Computed values

* unsupported 8-cation-layer (011) slab cleaved from ferroelectric o-ZrO2 (Pca21), polar axis c, with 3 H2O taken up on each face per 38 Å² cell: r2SCAN+rVV10 (remark: not checked against measurements) average cation–H2O bond length for 1-fold coordinated H2O on the negative polar surface 2.35 Å, mean Bader charge on H2O bonded to 1 cation at the negative polar face 0.01 e
* gaseous isopropoxodimethylgallium (GaMe2(OiPr)), C atom (bonded to 3 H and Ga; one of 2 alike), isolated molecule: r2SCAN on r2SCAN+rVV10 geometries Q_Bader of C (ground state) -0.43 e, C Bader charge (core-hole state, incl. hole charge) -1.22 e, spread of the C 1s initial-state shifts across like atoms (highest minus lowest) 0.14 eV
* AlN(10-10) passivated with NH2 on Al and H on N, one on each top-layer atom, reaction N-AlEt2* + H → N-AlEt* + C2H6 (ligand's removal by a hydrogen atom; following N-H* + AlEt3 → N-AlEt2* + C2H6; the grafted Al is bonded to one N and one NH2 of the surface), 0.93 nm² cell: transition-state theory on RPBE//r2SCAN+rVV10 (remark: not checked against measurements) log10(rate/s⁻¹) per free site from the gas at 1 Torr, 100 °C -4.7, log10(rate/s⁻¹) per free site from the gas at 1 Torr, 200 °C -2.7, log10(rate/s⁻¹) per free site from the gas at 1 Torr, 300 °C -1.3, log10(rate/s⁻¹) per free site from the gas at 1 Torr, 400 °C -0.4
* Si0.75Ge0.25(001)-2×1 with co-adsorbed H on surrounding sites, reaction Si2H6(g) → SiH3* + SiH3* (dissociative adsorption) at the two atoms of one dimer (bare Si and bare Si), 2.41 nm² cell: RPBE//r2SCAN+rVV10 (remark: r2SCAN+rVV10 missed its lab check on barriers; one random arrangement of the alloy) forward reaction barrier from the adsorbed state 0.67 eV, E_TS − E(separated reactants) 0.82 eV, activation energy for the back reaction 2.71 eV, maximum uphill energy along the reaction pathway, from any state to any later one 0.82 eV